Computed values

At the revPBE level, the Al$_5$Ni (100) surface (Cmmm, no. 65) (thickness t = 5.9 Å) shows a vacuum work function of 4.22 eV.
According to DFT-LDA, a sheet of manganese phosphorus triselenide (MnPSe$_3$) (R-3, no. 148) (2 ML) (remark: not the ground state) has a vacuum work function of 4.94 eV.